Simulation summary

Crystal, Case, Method, Remark, Result
the reactant complex of the gas-phase ligand exchange BCl3 + SiH3N(CH3)2 → BCl2N(CH3)2 + SiH3Cl, singlet, ωB97X-D3(BJ), -, entropy at 298 K and 1 bar relative to the separated reactants -192.5 J/(mol K); total Hirshfeld charge on the first reactant's atoms -0.34 e
reactant complex of the gas-phase reaction MoH2Cp2 + SiH3OH → MoH(OSiH3)Cp2 + H2, "singlet; second reactant: a molecular model of a lone silanol, in its smallest model; surface modeled: silica", ωB97X-D3(BJ), -, entropy at 298 K and 1 bar relative to the separated reactants -154.5 J/(mol K); total Hirshfeld charge on the first reactant's atoms 0.12 e
reactant complex of the gas-phase reaction Mo(cyclo[CH2CHCHCHCHCHCH])(CO)2 + cyclo[NHSiH2NHSiH2] → MoH(cyclo[CH2CHCHCHCHCHCH])(cyclo[NSiH2NHSiH2])(CO)2, singlet; second reactant: a molecular model of a silazane ring of two Si; surface modeled: silicon nitride, ωB97X-D3(BJ), a structure keeps a stray imaginary mode, entropy at 298 K and 1 bar relative to the separated reactants -180.8 J/(mol K)
product complex of the gas-phase reaction Hf(N(CH3)2)3Cp + Si(OH)(NH2)3 → Hf(OSi(NH2)3)(N(CH3)2)2Cp + HN(CH3)2, singlet; second reactant: a molecular model of a silanol on nitride; surface modeled: silicon nitride, ωB97X-D3(BJ), -, entropy at 298 K and 1 bar relative to the separated reactants -225.8 J/(mol K); total Hirshfeld charge on the first reactant's atoms 0.15 e